DFT results

DFT-r2SCAN run on amorphous InGaZnO4 of low density (4.75 g/cm³), Zn atom (bonded to 5 O; 2.43 Å from the defect) at interstitial H (charge +1; as a hydroxyl; nearest metals Zn at 2.3 Å, Zn at 2.4 Å, In at 2.6 Å, Zn at 2.7 Å and Ga at 2.9 Å) (remark: such values missed their lab check; a learned potential made the glass) finished: quadrupole coupling C_Q of ⁶⁷Zn = -16.2 MHz, field-gradient asymmetry η = 0.88